| formula | theory | remark | result |
|---|---|---|---|
| I41md TaP(001) on P21 HfZrO4(001) [ferroelectric hafnia (100)] | r2SCAN+rVV10 | this method failed a lab check: work of separation | work of separation 1.70 J/m^2 |
| Pd2Ge (10-10)/RuSi (100) | r2SCAN+rVV10 | this method failed a lab check: work of separation | work of separation 3.13 J/m^2 |
| ZnIn2S4 homobilayer (parent space group 186) | r2SCAN+rVV10 | this method failed a lab check: work of separation | work of separation 0.288 J/m^2 |
| CaPtO3 (010)/tetragonal BaTiO3 (210) | r2SCAN+rVV10 | - | work of separation 1.82 J/m^2 |
| GeSb2Te4 (0001)/Si (111) | r2SCAN+rVV10 | - | work of separation 0.79 J/m^2; dipole potential step across the interface 0.16 eV |
| MgGeP2 (101)/AgAlSe2 (101), coincidence cell 4 | r2SCAN+rVV10 | - | work of separation 0.76 J/m^2; potential energy step across the interfacial dipole layer -0.54 eV |
| HoRh (110)/Y3Al5O12 (110) | r2SCAN+rVV10 | this method failed a lab check: work of separation | work of separation 2.80 J/m^2 |
| Cmc21 Ca3Ti2O7(100) on P-4m2 AlGaAs2(001) [zincblende (100)] | r2SCAN+rVV10 | - | work of separation 1.56 J/m^2; dipole potential step across the interface -2.94 eV |
| SiC2N4 (111)/AcBr3 (10-10) | r2SCAN+rVV10 | - | work of separation 0.44 J/m^2 |